At the r²SCAN+rVV10 level, Ag4Sn [R-3m] shows an unscreened plasma frequency along a of 8.39 eV, a plasma frequency along the b axis of 8.39 eV, a c-axis plasma frequency of 7.56 eV and a maximum directional plasma frequency ω_p,max of 8.39 eV.
At the r²SCAN+rVV10 level, ordered SnSb0.5As1.5 [P-3m1, trigonal] shows an unscreened plasma frequency along a of 8.29 eV, a plasma frequency along the b axis of 8.29 eV, a c-axis plasma frequency of 8.32 eV and a maximum directional plasma frequency ω_p,max of 8.32 eV.
At the r²SCAN+rVV10 level, BiTl [P4/mmm, tetragonal] shows an unscreened plasma frequency along a of 7.23 eV, a plasma frequency along the b axis of 7.23 eV, a c-axis plasma frequency of 5.50 eV and a maximum directional plasma frequency ω_p,max of 7.23 eV.
At the r²SCAN+rVV10 level, Bi2Cu2Ba [I4/mmm, tetragonal] shows an unscreened plasma frequency along a of 3.70 eV, a plasma frequency along the b axis of 3.70 eV, a c-axis plasma frequency of 2.55 eV and a maximum directional plasma frequency ω_p,max of 3.70 eV.
According to r²SCAN+rVV10, Bi3SnSb6 [R-3m, rhombohedral] has an unscreened plasma frequency along a of 1.95 eV, a plasma frequency along the b axis of 1.95 eV, a c-axis plasma frequency of 1.41 eV and a maximum directional plasma frequency ω_p,max of 1.95 eV.
At the r²SCAN+rVV10 level, HgCdZn [Ama2] shows an unscreened plasma frequency along a of 7.07 eV, a plasma frequency along the b axis of 7.34 eV, a c-axis plasma frequency of 7.26 eV and a maximum directional plasma frequency ω_p,max of 7.34 eV.
At the r²SCAN+rVV10 level, Ta2ScS6 [P-31m, trigonal] shows an unscreened plasma frequency along a of 1.56 eV, a plasma frequency along the b axis of 1.56 eV, a c-axis plasma frequency of 1.22 eV and a maximum directional plasma frequency ω_p,max of 1.56 eV.
According to r²SCAN+rVV10, Sn2BaTlO6 [Fm-3m, cubic] has an unscreened plasma frequency along a of 2.47 eV, a plasma frequency along the b axis of 2.47 eV, a c-axis plasma frequency of 2.47 eV and a maximum directional plasma frequency ω_p,max of 2.47 eV.
At the r²SCAN+rVV10 level, HfGeSi [Cmcm, orthorhombic] shows an unscreened plasma frequency along a of 4.50 eV, a plasma frequency along the b axis of 2.52 eV, a c-axis plasma frequency of 4.77 eV and a maximum directional plasma frequency ω_p,max of 4.77 eV.
At the r2SCAN level, Y2Te3S2 [Cmcm, orthorhombic] shows an unscreened plasma frequency along a of 7.52 eV, a plasma frequency along the b axis of 0.03 eV and a c-axis plasma frequency of 7.67 eV.
At the r²SCAN+rVV10 level, Bi3Se4 [R-3m, rhombohedral] shows an unscreened plasma frequency along a of 3.57 eV, a plasma frequency along the b axis of 3.57 eV, a c-axis plasma frequency of 1.83 eV and a maximum directional plasma frequency ω_p,max of 3.57 eV.
According to r²SCAN+rVV10, Y3Te2Se2 [C2/m, monoclinic] has an unscreened plasma frequency along a of 2.66 eV, a plasma frequency along the b axis of 3.71 eV, a c-axis plasma frequency of 2.80 eV and a maximum directional plasma frequency ω_p,max of 3.71 eV.